{"compound": "a-InGaZnO (In:Ga:Zn = 2:1:1)", "system": "O atom (bonded to 2 In, 1 Ga and 1 Zn at 1.87 to 2.63 Å), no defects, quench #4", "method": "LAK on r2SCAN geometries", "remark": "such values missed their lab check; a learned potential made the glass; the sign means little, as η is near 1", "¹⁷O quadrupolar coupling constant C_Q [MHz]": 3.75}
{"compound": "amorphous In-Zn oxide (In:Zn = 1:2)", "system": "O atom (bonded to 2 In and 2 Zn at 1.98 to 2.49 Å), defect-free, quenched sample 2", "method": "r2SCAN with semicore states", "remark": "such values missed their lab check; a learned potential made the glass", "¹⁷O quadrupolar coupling constant C_Q [MHz]": -2.47}
{"compound": "InGaZnO4 in a low-density amorphous state at 5.53 g/cm³", "system": "O atom (bonded to 1 Ga and 2 Zn; 2.67 Å from the defect) at an O vacancy (charge 0; the missing O was bonded to 1 In, 1 Ga and 1 Zn; nearest metals Zn at 1.4 Å, Ga at 1.7 Å, In at 1.9 Å, Zn at 2.8 Å and Zn at 3.4 Å)", "method": "HSE06 on r2SCAN geometries", "remark": "such values missed their lab check; a learned potential made the glass", "¹⁷O quadrupolar coupling constant C_Q [MHz]": 5.63}
{"compound": "a-InGaZnO (In:Ga:Zn = 1:1:2)", "system": "O atom (bonded to 1 In, 1 Ga and 1 Zn at 1.84 to 2.25 Å), no defects, quench #4", "method": "HSE06 on r2SCAN geometries", "remark": "such values missed their lab check; a learned potential made the glass", "¹⁷O quadrupolar coupling constant C_Q [MHz]": 3.91}
{"compound": "a-InGaZnO (In:Ga:Zn = 4:2:3)", "system": "O atom (neighbours Zn at 1.90 Å (which has 4 O), In at 2.13 Å (5 O), In at 2.15 Å (6 O); 2.57 Å from the defect) at interstitial H (charge -1; as H on metal; nearest metals Zn at 1.6 Å, In at 2.1 Å, In at 2.9 Å, In at 3.0 Å and In at 3.1 Å)", "method": "r2SCAN meta-GGA", "remark": "such values missed their lab check; a learned potential made the glass; usually not the lowest form at this charge", "¹⁷O quadrupolar coupling constant C_Q [MHz]": 4.56, "quadrupolar asymmetry parameter η_Q": 0.67}
{"compound": "amorphous Ga2O3", "system": "O atom (bonded to 3 Ga; 3.51 Å from the defect) at an O vacancy holding one H (charge -1; as H on metal; the missing O was bonded to 4 Ga; nearest metals Ga at 1.2 Å, Ga at 1.5 Å, Ga at 3.2 Å, Ga at 3.4 Å and Ga at 3.4 Å)", "method": "HSE06 on r2SCAN geometries", "remark": "such values missed their lab check; a learned potential made the glass; metals trap two of the electrons, and in HSE06 such forms are almost never as stable as charge +1", "¹⁷O quadrupolar coupling constant C_Q [MHz]": 4.32}
{"compound": "a-InGaZnO (In:Ga:Zn = 1:2:1)", "system": "O atom (bonded to 2 In, 1 Ga and 1 Zn; 2.93 Å from the defect) at an O vacancy (charge 0; the missing O was bonded to 1 In, 1 Ga and 1 Zn; nearest metals Ga at 1.6 Å, Zn at 1.8 Å, In at 2.0 Å, Zn at 3.4 Å and Ga at 3.5 Å)", "method": "HSE06 on r2SCAN geometries", "remark": "such values missed their lab check; a learned potential made the glass", "¹⁷O quadrupolar coupling constant C_Q [MHz]": -2.77}
{"compound": "a-InGaZnO (In:Ga:Zn = 10:1:1)", "system": "O atom (bonded to 2 In and 2 Zn; 3.74 Å from the defect) at an O vacancy holding one H (charge +1; as H on metal; the missing O was bonded to 2 In, 1 Ga and 1 Zn; nearest metals In at 2.1 Å, Zn at 2.2 Å, In at 2.2 Å, Ga at 2.4 Å and In at 3.6 Å)", "method": "HSE06 on r2SCAN geometries", "remark": "such values missed their lab check; a learned potential made the glass", "¹⁷O quadrupolar coupling constant C_Q [MHz]": 2.95}
{"compound": "a-InGaZnO (In:Ga:Zn = 5:1:6)", "system": "O atom (bonded to 2 In and 2 Zn; 2.41 Å from the defect) at interstitial H (charge +1; as a hydroxyl; nearest metals Zn at 2.4 Å, Zn at 2.6 Å, In at 2.7 Å, In at 2.9 Å and Zn at 3.0 Å)", "method": "HSE06 on r2SCAN geometries", "remark": "such values missed their lab check; a learned potential made the glass", "¹⁷O quadrupolar coupling constant C_Q [MHz]": -4.21}
{"compound": "amorphous Ga-Zn-O with Ga:Zn = 2:1", "system": "O atom (bonded to 2 Ga and 1 Zn; 3.89 Å from the defect) at interstitial H (charge -1; as a hydroxyl; nearest metals Zn at 2.6 Å, Zn at 2.6 Å, Zn at 2.6 Å, Zn at 2.7 Å and Zn at 2.7 Å)", "method": "r2SCAN meta-GGA", "remark": "such values missed their lab check; a learned potential made the glass; metals trap two of the electrons, and in HSE06 such forms are almost never as stable as charge +1; includes a lasting rearrangement of the glass", "¹⁷O quadrupolar coupling constant C_Q [MHz]": -4.89, "quadrupolar asymmetry parameter η_Q": 0.73}
{"compound": "amorphous In-Ga-O with In:Ga = 3:1", "system": "O atom (bonded to 2 In and 1 Ga; 3.46 Å from the defect) at interstitial H (charge -1; as a hydroxyl; nearest metals In at 2.6 Å, Ga at 2.6 Å, In at 2.8 Å, In at 2.8 Å and In at 3.1 Å)", "method": "r2SCAN meta-GGA", "remark": "such values missed their lab check; a learned potential made the glass; it may ionize in a larger cell; metals trap two of the electrons, and in HSE06 such forms are almost never as stable as charge +1; includes a lasting rearrangement of the glass", "¹⁷O quadrupolar coupling constant C_Q [MHz]": 2.73, "quadrupolar asymmetry parameter η_Q": 0.21}
{"compound": "a-InGaZnO (In:Ga:Zn = 2:1:2)", "system": "O atom (bonded to 2 In, 1 Ga and 1 Zn; 3.37 Å from the defect) at an O vacancy (charge 0; the missing O was bonded to 3 In and 1 Ga; nearest metals Ga at 1.8 Å, In at 2.0 Å, In at 2.4 Å, In at 2.5 Å and Ga at 3.5 Å)", "method": "HSE06 on r2SCAN geometries", "remark": "such values missed their lab check; a learned potential made the glass", "¹⁷O quadrupolar coupling constant C_Q [MHz]": 2.22}
{"compound": "a-InGaZnO (In:Ga:Zn = 4:1:1)", "system": "O atom (bonded to 4 In; 3.60 Å from the defect) at an O vacancy (charge 0; the missing O was bonded to 3 In and 1 Zn; nearest metals In at 1.9 Å, In at 2.0 Å, In at 2.4 Å, Zn at 2.7 Å and Ga at 3.6 Å)", "method": "r2SCAN meta-GGA", "remark": "such values missed their lab check; a learned potential made the glass; it may ionize in a larger cell", "¹⁷O quadrupolar coupling constant C_Q [MHz]": 0.89, "quadrupolar asymmetry parameter η_Q": 0.65}
{"compound": "a-InGaZnO (In:Ga:Zn = 3:1:2)", "system": "O atom (bonded to 3 In and 1 Zn; 3.86 Å from the defect) at interstitial H (charge -1; as H on metal; nearest metals In at 1.7 Å, In at 3.1 Å, In at 3.3 Å, Ga at 3.6 Å and Zn at 3.7 Å)", "method": "r2SCAN meta-GGA", "remark": "such values missed their lab check; a learned potential made the glass; usually not the lowest form at this charge", "¹⁷O quadrupolar coupling constant C_Q [MHz]": -3.43, "quadrupolar asymmetry parameter η_Q": 0.82}
{"compound": "a-InGaZnO (In:Ga:Zn = 2:2:1)", "system": "O atom (bonded to 2 Ga and 1 Zn at 1.83 to 1.94 Å), no defects, quench #2", "method": "HSE06 on r2SCAN geometries", "remark": "such values missed their lab check; a learned potential made the glass", "¹⁷O quadrupolar coupling constant C_Q [MHz]": 5.23}
{"compound": "amorphous In-Ga-Zn oxide (In:Ga:Zn = 5:1:3)", "system": "O atom (bonded to 2 In and 2 Zn; 3.77 Å from the defect) at interstitial H (charge -1; as H on metal; nearest metals Zn at 1.7 Å, In at 2.0 Å, In at 3.0 Å, Zn at 3.1 Å and In at 3.5 Å)", "method": "HSE06 on r2SCAN geometries", "remark": "such values missed their lab check; a learned potential made the glass; usually not the lowest form at this charge", "¹⁷O quadrupolar coupling constant C_Q [MHz]": 2.15}